* amorphous indium zinc oxide (In:Zn = 5:1 in atomic ratio) with interstitial hydrogen, averaged across sites: HSE06 (relaxed in HSE06) (remark: a learned potential made the glass; not checked against measurements; leaves out levels buried in the valence band, so may be too shallow; some of its traps are shallow in r2SCAN, and may ionise in a larger cell) filled Kohn-Sham defect level relative to the conduction band minimum (charge -1, as a hydroxyl beside two trapped electrons) -0.66 eV
* O vacancy in amorphous In–Ga–O with a cation ratio In:Ga of 1:2, average of 6 O sites with 3 nearest-neighbor Ga: HSE06 (remark: a learned potential made the glass; probably too shallow; leaves out levels buried in the valence band; some of its traps are shallow in r2SCAN, and may ionise in a larger cell) occupied Kohn–Sham defect level relative to the CBM, q = 0 -1.88 eV